r2SCAN+rVV10 on rev-vdW-DF2 geometries gives an ordered monolayer of the carboxylic acid C7H5F9O2 (R-COOH → RCOO* + H*, R = 1H,1H,2H,2H-perfluorohexyl, H* on a surface anion) on clean (111) facet of Cu2O (2.15 molecules per nm², 2 per cell) (remark: not checked against measurements; a non-stoichiometric surface may be more stable; protons moved, so the layer isn't quite the equation's product; includes a rearrangement of the surface) a grafting energy per molecule from the vapour onto the ungrafted surface (favourable when negative) of -2.13 eV.
LAK on r2SCAN geometries gives an O atom (bonded to 2 In and 1 Ga at 1.81 to 2.16 Å) in amorphous InGaZnO4 with a low mass density of 5.24 g cm⁻³ (defect-free, quenched sample 2) (remark: such values missed their lab check; a learned potential made the glass) a ¹⁷O quadrupole coupling constant (C_Q) of 4.51 MHz.
harmonic transition-state theory on rev-vdW-DF2 predicts that the reaction Mo(cyclo[CCHCHCHCHCH])* → Mo* + cyclo[CCHCHCHCHCH]* on Si-terminated tetragonal MoSi2(112) (remark: this method missed its lab check on barriers; DFT didn't follow the whole path) has a decadic logarithm of the forward rate coefficient in s⁻¹ at 200 °C of -4.9, a decadic logarithm of the forward rate coefficient in s⁻¹ at 300 °C of -1.6, a decadic logarithm of the forward rate coefficient in s⁻¹ at 400 °C of 0.7 and a log10 of the reverse rate coefficient in s⁻¹ per surface site at 300 °C, for unit coverages of the reacting species of 10.6.
r2SCAN ΔSCF on r2SCAN+rVV10 geometries gives an O atom (bonded to C, and to 2 Mo of the surface; O-C 1.19 Å, O-surface Mo 2.36 to 2.58 Å) of intact adsorbed W(CO)6 on O-covered Mo(110) (0.50 ML, threefold sites, 2×1) (coverage 0.89 per nm²) (remark: its lab check passed, but had no case like this; at best metastable, as a reacted form is lower) an O 1s core-level binding energy relative to E_F (calibrated against one experimental peak) of 532.63 eV.
r²SCAN predicts that an In atom (bonded to 5 O; 3.64 Å from the defect) at an O vacancy holding one H (charge +1; as H on metal; the missing O was bonded to 4 Zn; nearest metals Zn at 1.9 Å, Zn at 2.0 Å, Zn at 2.0 Å, Zn at 2.8 Å and Zn at 3.1 Å) in In-Zn-O in the amorphous phase (In:Zn at. ratio 1:5) (remark: not checked against measurements; a learned potential made the glass; without the cell's charged background, about 0.2 eV higher per unit of positive charge; with the core hole its sign may differ) has an In 1s BE shift (initial state only) vs. mean In BE of the defect-free film of 0.17 eV and an initial-state In 1s core-level binding energy shift relative to the same atom in the defect-free structure of -0.10 eV.
r2SCAN ΔSCF on r2SCAN+rVV10 geometries gives a surface O atom (bonded to H and Si, and to Y of the adsorbate; donating an H bond to Cl; 0.1 Å above the adsorbate-free surface's top heavy atom) beside the adsorbed product of the step Y-O-H* + HfCl4 → Y-O-HfCl3* + HCl (earlier: YCp3 binds at O-H and loses Cp as CpH, then H2O replaces the grafted group's Cp with OH, releasing CpH (twice)) on α-cristobalite SiO2(101) with 4.9 Q³ silanols/nm² (coverage 0.61 per nm²) (remark: its lab check passed, but had no case like this; one OH had gained or lost an atom beforehand, which the equation doesn't show; the product may have lower forms) an O 1s core-electron binding energy (CEBE) from the adsorbate-free substrate's vacuum level on a scale anchored to one measured line of 539.14 eV, a XPS chemical shift of O 1s from the substrate component of 1.17 eV, an initial-state term of ΔE_B(O 1s) relative to the substrate line of 1.02 eV and a core-hole screening contribution to the O 1s BE shift relative to the substrate signal of 0.15 eV.
LDA predicts that wurtzite GaN ((0001) film at 0% biaxial strain, single domain) (remark: not checked against measurements) has a piezoelectric stress constant e33 of 0.81 C m⁻², a piezoelectric stress constant e31 of -0.47 C m⁻², a piezoelectric stress constant e15 of -0.32 C m⁻² and an effective piezoelectric stress coefficient e31,f of a clamped film of -0.66 C m⁻².
optB88-vdW//rev-vdW-DF2 gives Al(CH3CH(CH2)CH3)Cl2 adsorbed on Al-terminated RuAl(100) (remark: the same calculation in rev-vdW-DF2 missed its lab check) an E_ads (negative if bound) of -2.45 eV and an E_f (vs. Al(s), CH4(g), HCl(g), H2(g)) of -2.32 eV.
r²SCAN gives the F_O–C_O center in HfO2 [Pca21, No. 29] (in its lowest form at each charge) (remark: unreliable, as a carrier is only weakly bound; not checked against measurements) a lowest eigenvalue of the elastic dipole tensor in charge state -3, with the Fermi level at the VBM (positive for lattice expansion) of 5.6 eV, an intermediate principal value of the elastic dipole tensor (positive = expansive) for charge state -3, Fermi level at the VBM of 19.9 eV and an elastic dipole tensor, max. principal value (q = -3, E_F at VBM, > 0 for expansion) of 28.4 eV.
rev-vdW-DF2 gives the reaction Ti(NH2)Br2* → TiBr2* + NH2* on N/Ti-terminated TiN(100) (remark: this method missed its lab check) an energy barrier for the surface reaction from the adsorbed initial state of 1.36 eV.
r2SCAN+rVV10 gives a free-standing (011) slab of polar orthorhombic (Pca21) ZrO2 with 8 cation layers (polar axis c, with 2 × (O replaced by 2 F) on each face per 38 Å² cell) (remark: not checked against measurements; it may have no barrier to the lower form; only metastable) a cation layer 7–8 spacing (numbering from the +P face) of 1.771 angstrom.
optB88-vdW//r2SCAN+rVV10 predicts that the reaction O-H* + HfCl4 → O-HfCl3* + HCl at a full inhibitor layer of aniline (bound by aniline + OH* → C6H6N* + H2O; 2.7 per nm²), less one molecule per cell, on amorphous TiO2 film surface with an areal OH density of 4.1/nm² (1.46 nm² cell) (remark: not checked against measurements; one patch of a glass that a learned potential made) has an energy of the transition state with respect to the separated reactants of -1.62 eV, a reaction barrier from the adsorbed state of 0.77 eV, an E_TS(inhibited) − E_TS(uninhibited), each at its best site of -0.24 eV, a final-state energy with products adsorbed, relative to reactants at infinite separation of -1.63 eV and an overall reaction energy, separated reactants to separated products of -1.25 eV.
ωB97M-V//ωB97X-D3(BJ) gives the gas-phase dissociative electron attachment e⁻ + Rh(CNMe) → Rh + CNMe⁻ (as loosely held pieces) (CNMe: methyl isocyanide) (remark: not checked against measurements; a ground state's spin is unsure; an atom's spin-orbit lowering may be too small) a thermochemical threshold at 0 K of 2.35 eV.
transition-state theory on r2SCAN+rVV10 predicts that the reaction SiH3CH3(g) → SiH2CH3* + H* (dissociative adsorption) at the two atoms of one dimer (bare Si and bare Si) on clean Si0.75Ge0.25(001)-(2×1) with a_in-plane = a_Si (ε = −1.0%) (2.36 nm² cell) (remark: this method missed its lab check on barriers; one random arrangement of the alloy) has a log10 of the surface reaction rate constant in s⁻¹, starting from the adsorbed state, at 800 °C of 10.6 and a log10 of the surface reaction rate constant in s⁻¹, starting from the adsorbed state, at 1000 °C of 10.9.
LAK on r2SCAN geometries predicts that an O atom (bonded to 1 In and 2 Ga; 3.12 Å from the defect) at an O vacancy holding one H (charge +1; as H on metal; the missing O was bonded to 1 In and 2 Ga; nearest metals Ga at 1.8 Å, In at 2.2 Å, Ga at 2.9 Å, Ga at 3.4 Å and Ga at 3.6 Å) in amorphous 2:3:1 indium-gallium-zinc oxide (remark: such values missed their lab check; a learned potential made the glass; includes a lasting rearrangement of the glass) has a ¹⁷O quadrupole coupling constant (C_Q) of 6.10 MHz.
BEEF-vdW on rescaled rev-vdW-DF2 geometries predicts that Si in place of one Ti atom 0.2 Å below the Si/Ti-terminated Ti5Si3(0001) surface (remark: the same calculation in rev-vdW-DF2 missed its lab check on pure metals; a whole plane shifted sideways, so it may depend on the slab's size) has a substitution energy of Si for Ti relative to bulk Si and bulk Ti of 0.48 eV and a segregation energy relative to the equivalent site 5.1 Å below the surface (negative if this site is favored) of -1.87 eV.